Calculated properties

Q: What does hybrid DFT (HSE06) give for cubic SnCaS2 (space group Fd-3m, #227) (remark: doubtful: it includes the strain energy of another functional's geometry)?
A: The ΔE relative to the P4/mmm configuration is 42.70 meV per atom.

Task: estimate the TM result for orthorhombic AgPt6Zr (space group Amm2, #38) (remark: doubtful: it includes the strain energy of another functional's geometry).
Answer: ΔE relative to the P4/mmm configuration 10.05 meV per atom

Task: estimate the GAM result for monoclinic Ga6ZrMg (space group Cm, #8) (remark: doubtful: it includes the strain energy of another functional's geometry).
Answer: ΔE relative to the P4/mmm configuration 0.997 meV per atom

Q: What does DFT (LDA) give for Mg3NbIr4 (space group I4/mmm) (remark: doubtful: it includes the strain energy of another functional's geometry)?
A: The ΔE relative to the P4/mmm configuration is 25.07 meV per atom.

Q: What does BEEF-vdW give for MgPd4Zn2Ga (space group Cmmm) (remark: doubtful: it includes the strain energy of another functional's geometry)?
A: The ΔE relative to the P4/mmm configuration is -0.574 meV per atom.

Task: estimate the PET-MAD-S 1.6 (machine-learned potential) result for tetragonal Ga2Nb2ZrHf (space group I4mm, #107).
Answer: ΔE relative to the P4/mmm configuration -0.160 meV per atom

Q: What does DFT (r2SCAN) give for orthorhombic TlMoOF2 (space group Imma, #74) (chemically ordered, Imma) (remark: doubtful: it includes the strain energy of another functional's geometry)?
A: The ΔE relative to the P4/mmm configuration is -36.87 meV per atom.

Task: estimate the vdW-DF3-opt2 result for tetragonal Mo3NbTa2 (space group I4/mmm, #139) (I4/mmm-type order, 67% pairs of dissimilar atoms) (remark: doubtful: it includes the strain energy of another functional's geometry).
Answer: ΔE relative to the P4/mmm configuration 0.524 meV per atom

Q: What does DFT (LDA) give for orthorhombic AlPd6Hf (space group Amm2, #38) (remark: doubtful: it includes the strain energy of another functional's geometry)?
A: The ΔE relative to the P4/mmm configuration is 10.44 meV per atom.

Task: estimate the EAM (force field) result for Ti4FeCo3 (space group I4/mmm) (I4/mmm order with 42% unlike pairs).
Answer: ΔE relative to the P4/mmm configuration -3.390 meV per atom

Task: estimate the GAM result for tetragonal Cu4Zr3Sc (space group I4/mmm, #139) (I4/mmm-type order, 42% pairs of dissimilar atoms) (remark: doubtful: it includes the strain energy of another functional's geometry).
Answer: ΔE relative to the P4/mmm configuration 6.795 meV per atom

Task: estimate the vdW-DF2 result for orthorhombic AlZnMg6 (space group Amm2, #38) (remark: doubtful: it includes the strain energy of another functional's geometry).
Answer: ΔE relative to the P4/mmm configuration 0.128 meV per atom